gas-phase reaction CH3CH(OH)CH2NCH2 → CH3CHCHNCH2 + H2O by PBE0-D3(BJ) → absolute value of the TS imaginary frequency 1832 cm-1, TS C···H distance (bond cleavage) 1.471 Å, TS C···O distance (bond cleavage) 1.772 Å, length of the forming O-H bond in the transition state 1.206 Å
wurtzite AlN in P63mc, interstitial Al, charge 0, spin 1/2, about Cs symmetry, nucleus: Al with 3 N at 1.89 to 1.94 Å and 1 Al at 2.30 Å, with the most spin by PBEsol on HSE06 geometries → ²⁷Al quadrupolar coupling constant -7.04 MHz, ∫(ρ↑ − ρ↓) dV over the atom's Voronoi cell 0.158 electrons